ZrGe2O6 in P-31m by PBEsol -> bulk modulus B0 225 GPa
tetragonal ordered Mg₀.₄Cd₀.₂Zn₀.₄Se in #119 by r²SCAN (remark: without LO-TO splitting) -> highest optical phonon frequency at Γ 339 cm^-1
tetragonal KTlH₂I₄ in #97 by r2SCAN+SOC -> cell volume per atom 34 A^3/atom
In3NAs2 in P3m1, +3% uniaxial strain along [0001], other dimensions held by PBEsol -> ρ × λ parallel to the c axis 160.6 10⁻¹⁶ Ω m², energy relative to the unstrained structure 8.403 meV per atom, σ (uniaxial, tension positive) 3.740 GPa